Computed values

| formula | space group | system | theory | remark | result |
|---|---|---|---|---|---|
| diamond cubic Si | Fd-3m | In on Si's site next to interstitial Li, in its lowest form at each charge | HSE06 | - | lowest principal value of the elastic dipole (positive if it expands the crystal) (charge 0) 9.4 eV; middle principal value of the elastic dipole (positive if it expands the crystal) (charge 0) 9.4 eV; highest principal value of the elastic dipole (positive if it expands the crystal) (charge 0) 11.8 eV |
| monoclinic HfO2 | P21/c | W_Hf–V_O center, most favourable atomic arrangement for each defect charge | r²SCAN | the supercell may bias an open shell's anisotropy; not checked against measurements | lowest principal value of the elastic dipole (positive if it expands the crystal) (charge -1, Fermi level at the valence band top) -6.3 eV; middle principal value of the elastic dipole (positive if it expands the crystal) (charge -1, Fermi level at the valence band top) 0.0 eV; highest principal value of the elastic dipole (positive if it expands the crystal) (charge -1, Fermi level at the valence band top) 4.2 eV |
| β-Ga2O3 | - | S_O–V_O center, minimum-energy geometry along the jump path | r²SCAN | not checked against measurements | lowest principal value of the elastic dipole (positive if it expands the crystal) (charge +2, Fermi level at the valence band top) 11.0 eV; middle principal value of the elastic dipole (positive if it expands the crystal) (charge +2, Fermi level at the valence band top) 18.6 eV; highest principal value of the elastic dipole (positive if it expands the crystal) (charge +2, Fermi level at the valence band top) 25.5 eV |
| alpha-GaN | - | point defect Mg_Ga, most favourable atomic arrangement for each defect charge | HSE06 | unreliable, as a carrier is only weakly bound; not checked against measurements | lowest principal value of the elastic dipole (positive if it expands the crystal) (charge 0) 0.4 eV; middle principal value of the elastic dipole (positive if it expands the crystal) (charge 0) 4.8 eV; highest principal value of the elastic dipole (positive if it expands the crystal) (charge 0) 5.7 eV |
| 3C-SiC | - | point defect O_i, minimum-energy geometry along the jump path | PBEsol | depends on the cell's size; not checked against measurements | lowest principal value of the elastic dipole (positive if it expands the crystal) (charge 0) 2.6 eV; middle principal value of the elastic dipole (positive if it expands the crystal) (charge 0) 5.3 eV; highest principal value of the elastic dipole (positive if it expands the crystal) (charge 0) 33.2 eV |
| theta-Al2O3 | - | H_i–H_i center, most favourable atomic arrangement for each defect charge | DD-r²SCAN | the pair may not be bound; not checked against measurements | lowest principal value of the elastic dipole (positive if it expands the crystal) (charge -2, Fermi level at the valence band top) 4.9 eV; middle principal value of the elastic dipole (positive if it expands the crystal) (charge -2, Fermi level at the valence band top) 11.3 eV; highest principal value of the elastic dipole (positive if it expands the crystal) (charge -2, Fermi level at the valence band top) 27.5 eV |
| InGaZnO4 | P2/m | N on O's site next to interstitial H, with its cations ordered, in its lowest form at each charge | HSE06 | not checked against measurements | lowest principal value of the elastic dipole (positive if it expands the crystal) (charge 0) 3.4 eV; middle principal value of the elastic dipole (positive if it expands the crystal) (charge 0) 4.0 eV; highest principal value of the elastic dipole (positive if it expands the crystal) (charge 0) 6.6 eV |